According to PET-OMat-S (machine-learned potential), BaSrSbCl in P4/mmm has a formation energy of -1.6 eV per atom. According to DFT (r2SCAN), ScInGa<sub>2</sub>O<sub>6</sub> in P-3m1 has a formation energy of -2.5 eV per atom. At the DFT (r2SCAN) level, Na<sub>2</sub>TaBiO<sub>6</sub> in P4/mmm (remark: doubtful: it includes the strain energy of another functional's geometry) shows a formation energy of -2.0 eV per atom. At the PET-OMat-S (machine-learned potential) level, NiS<sub>3</sub> in Pmmm shows a formation energy of 0.2 eV per atom. At the DFT-PBEsol level, ordered HgS<sub>0.2</sub>Te<sub>0.8</sub> in R3m shows a formation energy of -0.2 eV per atom. Measurements on WO3 (P21/c) find a formation enthalpy of -201.45 kcal/mol (298 K, yellow form). According to LAK, tungstia in Im-3 (remark: doubtful: it includes the strain energy of another functional's geometry) has a formation energy of -2.3 eV per atom. According to DFT-PBE, ordered TiSi<sub>0.5</sub>Ge<sub>0.5</sub> in C2/m has a formation energy of -0.5 eV per atom. According to DFT-PBE, Ag2LaPS4 in C2/m (remark: doubtful: it includes the strain energy of another functional's geometry) has a formation energy of -0.6 eV per atom. According to DFT-PBE, Ba<sub>2</sub>ZrPbO<sub>6</sub> in P4/mmm has a formation energy of -2.5 eV per atom. At the DFT-PBEsol level, LiInB<sub>2</sub>C<sub>2</sub> in P-3m1 shows a formation energy of 0.0 eV per atom. At the r2SCAN+rVV10 level, ReW3S2Se6 in Pm (remark: doubtful: it includes the strain energy of another functional's geometry) shows a formation energy of -0.6 eV per atom. According to DFT (LDA), AgIn<sub>2</sub>Au in Cmmm has a formation energy of 0.0 eV per atom. At the AM05 level, RbZn2BO3F2 in R32 shows a formation energy of -2.2 eV per atom. At the DFT-PBE level, ordered AlP<sub>0.25</sub>As<sub>0.75</sub> in Amm2 shows a formation energy of -0.5 eV per atom. According to revPBE, Hf<sub>3</sub>Ta<sub>3</sub>C<sub>4</sub> in P3m1 (remark: doubtful: it includes the strain energy of another functional's geometry) has a formation energy of -0.6 eV per atom. According to LAK, Pb6SSe2Te3 in C2/m (remark: doubtful: it includes the strain energy of another functional's geometry) has a formation energy of -0.5 eV per atom.